DFT results

- V6O13 (012) (Fmmm, no. 69), outermost layer 0.5 O (out of VO), subsurface V: r2SCAN outer atoms move out from slab middle (O) 0.13 Å
- UCu2Ge2 (101) (I4/mmm, no. 139), outermost layer a half-occupied layer of U, subsurface Cu: r2SCAN outer atoms move out from slab middle (U) -0.32 Å
- Hf2N2S (P-3m1), (01-11) surface, ending in N over Hf: r2SCAN outer atoms move out from slab middle (N) -0.06 Å
- BaCa2MgSi2O8 (10-10) (P-3, no. 147), outermost layer a half-occupied layer of BaMg, subsurface O: r2SCAN outer atoms move out from slab middle (Ba) -0.24 Å, outer atoms move out from slab middle (Mg) -0.50 Å
- SrCaZnAsP (010) (Cmc21, no. 36), outermost layer Sr, subsurface As: r2SCAN outer atoms move out from slab middle (Sr) -0.22 Å
- Mn3SiO4F2 (100) (Pnma, no. 62), outermost layer 2 F, subsurface MnO: r²SCAN+U outer atoms move out from slab middle (F) -0.12 Å
- Ho2ZnS4 (Pnma), (100) surface, ending in Ho over 2 S: r2SCAN outer atoms move out from slab middle (Ho) -1.55 Å
- orthorhombic CsPbBr3 (010), outermost layer a half-occupied layer of Pb, subsurface Br: r²SCAN+rVV10 outer atoms move out from slab middle (Pb) -0.12 Å